Computed values

An In atom (bonded to 6 O; to 5 O without the defect; 2.75 Å from the defect) at an O vacancy holding two H (charge +2; as one H on metal and a hydroxyl; the missing O was bonded to 1 In and 3 Zn; nearest metals Zn at 1.8 Å, In at 2.0 Å, Zn at 2.4 Å, Zn at 2.4 Å and In at 3.6 Å) in a-InGaZnO (In:Ga:Zn = 5:1:6) was studied in DFT (r2SCAN) (remark: such values missed their lab check, which had only other elements; a learned potential made the glass; includes a lasting rearrangement of the glass), where its quadrupole coupling C_Q of ¹¹⁵In equals 112 MHz and its field-gradient asymmetry η equals 0.80.

Within DFT (r2SCAN), an In atom (bonded to 4 O; 2.98 Å from the defect) at an O vacancy holding one H (charge -1; as H on metal; the missing O was bonded to 2 In and 2 Ga; nearest metals Ga at 1.8 Å, Ga at 2.3 Å, In at 2.5 Å, Zn at 3.4 Å and In at 3.5 Å) in amorphous InGaZnO4 quenched at 270 K/ps (remark: such values missed their lab check, which had only other elements; a learned potential made the glass; the structure isn't a minimum in HSE06; it may ionize in a larger cell; metals trap two of the electrons, and in HSE06 such forms are almost never as stable as charge +1; includes a lasting rearrangement of the glass) is found to have a quadrupole coupling C_Q of ¹¹⁵In of 230 MHz and a field-gradient asymmetry η of 0.82.

An In atom (bonded to 6 O at 2.05 to 2.54 Å) in amorphous indium-gallium oxide (1:5 In:Ga) (pristine, quenched model 2) was studied in LAK on r2SCAN geometries (remark: such values missed their lab check, which had only other elements; a learned potential made the glass), where its quadrupole coupling C_Q of ¹¹⁵In equals -249 MHz.

An In atom (bonded to 6 O; 2.78 Å from the defect) at an O vacancy holding one H (charge +1; as H on metal; the missing O was bonded to 3 In and 1 Ga; nearest metals Ga at 1.8 Å, In at 2.3 Å, In at 2.4 Å, In at 2.8 Å and In at 3.7 Å) in amorphous indium-gallium oxide (3:1 In:Ga) was studied in DFT (r2SCAN) (remark: such values missed their lab check, which had only other elements; a learned potential made the glass), where its quadrupole coupling C_Q of ¹¹⁵In equals -349 MHz and its field-gradient asymmetry η equals 0.86.

An In atom (bonded to 5 O at 2.10 to 2.29 Å) in amorphous indium-gallium oxide (1:1 In:Ga) (pristine, quenched model 3) was studied in r2SCAN with semicore states (remark: such values missed their lab check, which had only other elements; a learned potential made the glass), where its quadrupole coupling C_Q of ¹¹⁵In equals 442 MHz.

Within HSE06 on r2SCAN geometries, an In atom (bonded to 5 O; to 4 O without the defect; 2.90 Å from the defect) at interstitial H (charge -1; as a hydroxyl; nearest metals In at 2.6 Å, In at 2.6 Å, In at 2.8 Å, In at 2.9 Å and In at 3.0 Å) in a-InGaZnO (In:Ga:Zn = 10:1:1) (remark: such values missed their lab check, which had only other elements; a learned potential made the glass; it may ionize in a larger cell; metals trap two of the electrons, and in HSE06 such forms are almost never as stable as charge +1; includes a lasting rearrangement of the glass) is found to have a quadrupole coupling C_Q of ¹¹⁵In of 109 MHz.

Within DFT (r2SCAN), an In atom (bonded to 6 O; 3.87 Å from the defect) at interstitial H (charge -1; as H on metal; nearest metals Ga at 1.8 Å, In at 2.0 Å, Ga at 2.8 Å, Ga at 3.0 Å and Ga at 3.2 Å) in a-InGaZnO (In:Ga:Zn = 2:3:1) (remark: such values missed their lab check, which had only other elements; a learned potential made the glass; usually not the lowest form at this charge) is found to have a quadrupole coupling C_Q of ¹¹⁵In of 208 MHz and a field-gradient asymmetry η of 0.73.

Within LAK on r2SCAN geometries, an In atom (bonded to 5 O and 1 H; to 6 O without the defect; 2.11 Å from the defect) at an O vacancy holding one H (charge +1; as H on metal; the missing O was bonded to 2 In and 1 Ga; nearest metals In at 2.0 Å, In at 2.1 Å, Ga at 2.8 Å, In at 3.1 Å and Ga at 3.2 Å) in amorphous indium-gallium oxide (2:1 In:Ga) (remark: such values missed their lab check, which had only other elements; a learned potential made the glass; includes a lasting rearrangement of the glass) is found to have a quadrupole coupling C_Q of ¹¹⁵In of 204 MHz.